First-principles data

Compound  Space group  Method  Calculated band-gap energy [eV]
WNbTa2C2  P3m1  DFT-HSE06  0.00